First-principles data

Ba3P4 in No. 43, at 300 K by r²SCAN+rVV10 -> lattice thermal conductivity κL in the a direction 1.6 W/m-K, lattice thermal conductivity κl in the b direction 1.3 W/m-K, lattice part of the thermal conductivity along c 1.7 W/m-K
AlGeTe in R-3m by r²SCAN with spin–orbit coupling (remark: The undoped crystal's own electrons and holes change the coefficient by 10 μV/K or more up to 10¹⁸ per cm³ at 900 K, and the second set's often at heavier doping and lower temperature too. Those values hang on the gap, and on giving electrons and holes the same relaxation time. r2SCAN usually makes a gap too narrow. HSE06 gives these bands a gap of 1.20 eV) -> Seebeck coefficient at zero doping and T = 600 K -399 μV K⁻¹, Seebeck coefficient at zero doping and T = 900 K -236 μV K⁻¹